Computed values

Compound & Symmetry & Case & Method & Remark & Result \\
\hline
monoclinic IGZO (InGaZnO₄) & No. 10 & Ga-site Si next to F in an interstitial position, with its cations ordered, net spin 2 μB at charge +2 and 1 μB at charge +1 & HISS & the same atoms are lower as another defect; the pair isn't bound at some charges & mass-weighted displacement ΔQ between the charge states (+2/+1) 3.51 amu^½ Å; largest displacement of an atom between the charge states (+2/+1) 0.24 Å \\
low-cristobalite SiO₂(101) (single-silanol coverage: 4.9 nm⁻²) & - & band of the O-H stretch of weakly hydrogen-bonded OH bonded to Si (the highest in wavenumber of 3 such; one mode per cell) at the reacting site after the step O-H* + HfCp2Cl2 → O-Hf(C5H5)2Cl* + HCl, 1.6 nm² cell & r²SCAN+rVV10 & such values missed their lab check in r2SCAN+rVV10; the product may have lower forms & harmonic wavenumber 3800 cm-1; harmonic wavenumber with D in place of H 2767 cm-1 \\
amorphous gallium zinc oxide with an atomic Ga:Zn ratio of 1:5 & - & O atom (neighbours Zn at 1.94 Å (which has 4 O), Zn at 1.97 Å (5 O), Zn at 1.99 Å (4 O), Zn at 2.06 Å (4 O)), defect-free, quenched sample 6, 1 eV broadening, energy scale calibrated to ZnO's measured peak & r²SCAN with half a core hole & such values missed their lab check; a learned potential made the glass & onset of the O K-edge absorption (where the cross-section reaches 0.25 Mb) 532.26 eV; centroid of the O K-edge absorption (over 528 to 548 eV) 538.71 eV; peak energy of the O K-edge absorption (1st of 4 peaks) 535.7 eV; peak energy of the O K-edge absorption (2nd of 4 peaks) 538.0 eV; peak energy of the O K-edge absorption (3rd of 4 peaks) 540.3 eV; peak energy of the O K-edge absorption (4th of 4 peaks) 545.8 eV \\
wurtzite aluminum nitride & No. 186 & Al-site B next to a native N interstitial, charge +2, Cs symmetry, local vibrational mode: the 2nd highest of 5 & r²SCAN & - & harmonic wavenumber 1134 cm-1; harmonic wavenumber (¹⁰B in place of ¹¹B at the defect's B) 1170 cm-1 \\
the gas-phase oxidative addition Pt(PF3)3 + CH4 → PtH(CH3)(PF3)3 & - & - & ωB97X-D3(BJ) & the path may end in a higher isomer of the product & Hirshfeld charge on the Pt in the product 0.12 e \\
α-Al2O3 & R-3c & interstitial Ta, net spin 0 μB at charge +3 and 1 μB at charge +2, in a metastable form at charge +2 & HISS & one charge is never the lowest (negative U); it has rearranged away from the named sites; such values missed their lab check & vertical emission energy if radiative (electron capture at charge +3) 2.23 eV; vertical photoionization energy (electron release from charge +2) 4.59 eV; vertical emission energy if radiative (hole capture at charge +2) 4.85 eV; vertical photoionization energy (hole release from charge +3) 7.22 eV \\
wurtzite GaN & P63mc & Mn on Ga's site next to interstitial N, charge +1, spin 2, about Cs symmetry, nucleus: Ga with 4 N at 1.93 to 1.96 Å, 3.22 Å from the atom with the most spin, mean of 2 alike & PBEsol on HSE06 geometries & a state with opposed spins is lower; not HSE06's ground state; the isotropic part lacks core polarization & isotropic ⁶⁹Ga hyperfine coupling a 20.9 MHz; axial ⁶⁹Ga hyperfine coupling b (A∥ = a + 2b) 1.38 MHz \\
amorphous Ga2O3 & - & O atom (bonded to 3 Ga at 1.86 to 1.90 Å), defect-free, quenched sample 5 & LAK on r²SCAN geometries & such values missed their lab check; a learned potential made the glass & quadrupole coupling C_Q of ¹⁷O 6.45 MHz \\
amorphous indium gallium oxide with an atomic In:Ga ratio of 1:1 & - & O atom (bonded to 2 In and 1 Ga; 3.08 Å from the defect) at an O vacancy holding one H (charge +1; as H on metal; the missing O was bonded to 3 In and 1 Ga; nearest metals In at 2.0 Å, In at 2.1 Å, Ga at 2.4 Å, In at 2.6 Å and In at 3.8 Å) & r²SCAN & not checked against measurements; a learned potential made the glass; without the cell's charged background, about 0.2 eV higher per unit of positive charge; with the core hole its sign may differ & initial-state O 1s binding-energy shift (relative to its element's mean in the defect-free film) 0.16 eV; initial-state O 1s binding-energy shift (relative to the same atom without the defect) 0.11 eV \\
Lu-doped monoclinic ZrO₂ (P21/c) with Lu on 6.25% of cation sites and charge-compensating vacancies on 1.56% of O sites & - & clamped to the polar phase's (001) plane at -2% biaxial strain, in its own lowest orientation, one quasi-random Zr30Lu2O63 cell & r²SCAN+rVV10 & not checked against measurements & energy relative to the polar Pca21 film -19.2 meV per formula unit \\
step CH₃OH* → CH₃O* + H* on p-cymene-precovered Ru(0001) (0.6 p-cymene/nm²) & - & 1.59 nm² cell, cymene: p-cymene & r²SCAN+rVV10//rev-vdW-DF2 & the same calculation in rev-vdW-DF2 missed its lab check on clean surfaces' barriers; any barrier to entering the layer is left out & energy of the transition state relative to the gas-phase reactant -0.11 eV \\
excess oxygen atom in a-Pd₈₀Si₂₀ & - & in one cell, at the most stable site, with nearby atoms Si 1.66, Pd 2.29, Pd 2.38, Pd 2.39 Å away, without zero-point energy & PBEsol on rescaled r²SCAN geometries & not checked against measurements; a learned potential made the glass & solution energy at the most stable site (per atom, from triplet O2 gas) -0.62 eV \\